Simulation summary

r2SCAN+U run on F6 Ru1 Ti1 in R3̄, no. 148 finished: hole effective mass in the ab plane = 9.3 m₀, c-axis hole mass mh,c = 4.2 m₀
r2SCAN+rVV10 run on C₇H₃Br₂N in C2/m, no. 12 finished: mh* at 19° from [101] = 5.2 m₀, hole eff. mass (b direction) = 6.7 m₀, hole effective mass at 20° from the c axis = 9.8 m₀
r2SCAN+U run on Ba4 Fe3 O10 in Cmce, no. 64 finished: hole mass along the a-axis = 5.1 m₀, c-axis hole mass mh,c = 6.5 m₀, hole eff. mass (b direction) = 23 m₀
r²SCAN run on SrAlCmO₄ in I4mm, no. 107 finished: hole effective mass in the ab plane = 2.0 m₀, c-axis hole mass mh,c = 2.8 m₀
r2SCAN+rVV10 run on Ag1 Hg5 O6 in P1̄, no. 2 finished: [110] hole mass = 1.1 m₀, mh* at 12° from [11̄0] = 7.8 m₀, effective mass of holes at 12° to the ab-plane normal = 45 m₀
r2SCAN+rVV10 run on Cl6 K1 Mg1 Y1 in P3̄1c, no. 163 finished: hole effective mass in the ab plane = 14 m₀, c-axis hole mass mh,c = 3.8 m₀
r²SCAN run on Be2 H5 K1 in C2, no. 5 finished: hole effective mass at 14° from the c axis = 0.77 m₀, hole eff. mass (b direction) = 1.4 m₀, hole mass 14° off the bc-plane normal = 1.6 m₀
r2SCAN+rVV10 run on C14H16N2O in P-1 finished: mh* at 25° from [101] = 3.8 m₀, mh* at 14° from [101̄] = 11 m₀, hole mass 9° off the (010) normal = 26 m₀